First-principles data

Compound & Space group & Case & Theory & Remark & Result & observed \\
\hline
InPO₄·H₂O & P1̄, No. 2 & holes & r²SCAN + spin-orbit coupling & The holes are so heavy that they may hop rather than move in bands, which the calculation assumes & Seebeck coefficient at 900 K (doping 1e+18 per cm³) 835 μV/K; Seebeck coefficient at 900 K (doping 1e+19 per cm³) 637 μV/K; Seebeck coefficient at 900 K (doping 1e+20 per cm³) 439 μV/K; Seebeck coefficient at 900 K (doping 1e+21 per cm³) 241 μV/K & - \\
tetragonal KN₃ & I4/mcm, No. 140 & holes & r²SCAN + spin-orbit coupling & - & Seebeck coefficient at 300 K (doping 1e+18 per cm³) 616 μV/K; Seebeck coefficient at 300 K (doping 1e+19 per cm³) 418 μV/K; Seebeck coefficient at 300 K (doping 1e+20 per cm³) 229 μV/K; Seebeck coefficient at 300 K (doping 1e+21 per cm³) 90 μV/K & - \\
Ba₃O₉Sc₂W & P3̄m1, No. 164 & at T = 600 K & DFT (r2SCAN) & - & cubic forces at classical thermal displacements percent of harmonic 20; four phonon percent of heat carrying phonons scattering 15; tunnelling percent of conductivity 25 & - \\
MoS₆W₂ & P6̄m2, No. 187 & - & r²SCAN+rVV10 & - & nearest neighbours (Mo–S) 2.40 Å; nearest neighbours (W–S) 2.41 Å & - \\
O₁₄Ru₃Sr₆ & P3, No. 143 & - & PBEsol+U & - & electronic permittivity 5.44; ionic permittivity 8.02; refractive index 2.33; birefringence 0.141; reflectance below the gap 0.160; electronic polarisability 49.9 Å³ per formula unit & - \\
Al₄Ba & I4/mmm, No. 139 & - & DFT (r2SCAN) & - & electron phonon coupling lambda 0.31; three lowest branches share of lambda 31 %; superconducting temperature 0.00 K; superconducting temperature anisotropic 0.00 K; Sommerfeld coefficient with phonon enhancement 3.7 mJ/(K² mol of formula units); states of both spins at Fermi level 0.24 per eV per atom & - \\
ClO₄Rb & Pnma, No. 62 & - & DFT (r2SCAN) & - & electronic permittivity 2.17; ionic permittivity 3.24; refractive index 1.47; birefringence 0.004; reflectance below the gap 0.037; electronic polarisability 6.71 Å³ per formula unit & refractive index = 1.4701 (at 589 nm) \\
AsCrS₃ & Pnma, No. 62 & at T = 300 K & r²SCAN+rVV10 & - & frequency below which heat is carried in 100 nm grains (50%) 98 cm-1; frequency below which heat is carried in 100 nm grains (90%) 174 cm-1 & - \\
LaMgO₆SrTa & Pc, No. 7 & - & DFT (r2SCAN) & - & largest shear thickness coupling k2 0.3 %; largest clamped film e31f 0.29 C/m²; largest harvesting figure 0.4 GPa & - \\
CaZnGe2O6 & C2/c & - & DFT (r2SCAN) & - & rms displacement along one axis at 0 K (Ca) 0.048 Å; rms displacement along one axis at 0 K (Zn) 0.044 Å; rms displacement along one axis at 0 K (Ge) 0.036 Å; rms displacement along one axis at 0 K (O) 0.059 Å & - \\
Cu₂O₄S & Fddd, No. 70 & - & r²SCAN + spin-orbit coupling & - & undoped carriers of each sign (900 K) 2.1e+16 per cm³ & - \\
GePtS & Pca2₁, No. 29 & - & DFT (r2SCAN) & - & elastic constant (C44) 70.5 GPa; elastic constant (C55) 69.7 GPa; elastic constant (C66) 71.5 GPa & - \\
Rh₉Si₂Sn₃Y₃ & P6̄2m, No. 189 & - & r²SCAN + spin-orbit coupling & The undoped crystal's own electrons and holes change the coefficient by 10 μV/K or more up to 10²¹ per cm³ at 300 K, up to 10²¹ at 600 K and up to 10²¹ at 900 K, and the second set's often at heavier doping and lower temperature too. Those values, of which some even have their sign reversed, hang on the overlap, and on giving electrons and holes the same relaxation time. HSE06 gives these bands no gap & undoped Seebeck coefficient (a, 300 K) -10 μV/K; undoped Seebeck coefficient (a, 600 K) -17 μV/K; undoped Seebeck coefficient (a, 900 K) -12 μV/K; undoped Seebeck coefficient (c, 300 K) -6 μV/K; undoped Seebeck coefficient (c, 600 K) -9 μV/K; undoped Seebeck coefficient (c, 900 K) -12 μV/K & - \\
BiO₃Sc & Pnma, No. 62 & free carriers (electrons) & HSE06 + spin-orbit coupling & - & Seebeck coefficient at 300 K (doping 1e+18 per cm³) -629 μV/K; Seebeck coefficient at 300 K (doping 1e+19 per cm³) -433 μV/K; Seebeck coefficient at 300 K (doping 1e+20 per cm³) -253 μV/K; Seebeck coefficient at 300 K (doping 1e+21 per cm³) -106 μV/K & - \\
Cd3Te2Se & Cc & - & r²SCAN and r²SCAN+rVV10 & signs depend on the cell's orientation & electrons' part of the Pockels coefficient (r33) 5.05 pm/V; electrons' part of the Pockels coefficient (r21) 3.58 pm/V; electrons' part of the Pockels coefficient (r11) -3.52 pm/V; electrons' part of the Pockels coefficient (r62) 3.56 pm/V; electrons' part of the Pockels coefficient (r42) -2.51 pm/V; electrons' part of the Pockels coefficient (r23) -2.53 pm/V & - \\
F₂N₄Sr₅Ta & Amm2, No. 38 & - & DFT (r2SCAN) & has imaginary modes & most imaginary phonon frequency -61 cm-1 & - \\